* BiSbTe3 (space group Cm): PBE+D3(BJ) energy relative to the C2/m order with 56% unlike pairs 1.329 meV/atom
* BiSbSeTe2 (space group C2/m), C2/m order with 67% unlike pairs: PBEsol+D3(BJ) energy relative to the C2/m order with 56% unlike pairs 1.144 meV/atom